Zr4NbC4 [No. 87] by hybrid DFT (HSE06) -> formation energy -0.88 eV/atom
Zr6W [No. 148] by PET-OMAD-S (machine-learned potential) -> formation energy 0.08 eV/atom
Pt3Au2Ga2 [No. 166] by BEEF-vdW -> formation energy -0.31 eV/atom
Cs2UI6 [No. 164] by SevenNet-0 (machine-learned potential) -> formation energy -1.37 eV/atom
Y2ZnHfO6 [No. 12] by hybrid DFT (HSE06) -> formation energy -3.22 eV/atom
SrFeRhAs2 [No. 22], ordered, space group F222 by r²SCAN-L (remark: doubtful: it includes the strain energy of another functional's geometry) -> formation energy -0.67 eV/atom
Au7Pt2 [No. 162] by OFR2 (remark: doubtful: it includes the strain energy of another functional's geometry) -> formation energy 0.02 eV/atom
Y3RuTl3Ge2 [No. 189] by optB88-vdW -> formation energy -0.37 eV/atom
ordered Sn0.8Ge0.2S0.2Se1.8 [No. 8] by r²SCAN+D3(BJ) -> formation energy -0.39 eV/atom
Ca6VSO7 [No. 216] by DFT (r2SCAN) -> formation energy -2.84 eV/atom
MgGa2Te4 [No. 40] by AM05 (remark: doubtful: it includes the strain energy of another functional's geometry) -> formation energy -0.42 eV/atom
Hf2VTiO8 [C222] by DFT (r2SCAN) -> formation energy -3.39 eV/atom
V2Pd3Au3 [No. 69] by DFT (PBEsol) -> formation energy -0.09 eV/atom
Cu2CdGeTe4 [I-42m] by DFT (PBEsol) -> formation energy -0.11 eV/atom
TaMo2 [Cmmm] by DFT (r2SCAN) -> formation energy -0.16 eV/atom
ZnPbHg6Se8 [Pm] by GAM (remark: doubtful: it includes the strain energy of another functional's geometry) -> formation energy -0.10 eV/atom